r²SCAN, harmonic gives Co3Mn10N13 (R3m) an upper limit of the r2SCAN phonon spectrum of 653 cm-1, a lowest r2SCAN phonon frequency at zone-boundary points q = G/2 (negative if imaginary) of 17 cm-1, a ratio of upper to lower edge energy of the lowest-energy phonon gap with the r2SCAN meta-GGA (taken as 1 if gapless) of 1 and a C_V per unit volume at 298 K (r²SCAN, harmonic) of 3.55 MJ/(m³·K).
r²SCAN, harmonic gives NiPdSi (P-62m) an upper limit of the r2SCAN phonon spectrum of 422 cm-1, a lowest r2SCAN phonon frequency at zone-boundary points q = G/2 (negative if imaginary) of 70 cm-1, a ratio of upper to lower edge energy of the lowest-energy phonon gap with the r2SCAN meta-GGA (taken as 1 if gapless) of 1 and a C_V per unit volume at 298 K (r²SCAN, harmonic) of 2.99 MJ/(m³·K).
r²SCAN, harmonic predicts that Hf3TiO8 (P-1) has an upper limit of the r2SCAN phonon spectrum of 816 cm-1, a lowest r2SCAN phonon frequency at zone-boundary points q = G/2 (negative if imaginary) of 46 cm-1, a ratio of upper to lower edge energy of the lowest-energy phonon gap with the r2SCAN meta-GGA (taken as 1 if gapless) of 1 and a C_V per unit volume at 298 K (r²SCAN, harmonic) of 2.78 MJ/(m³·K).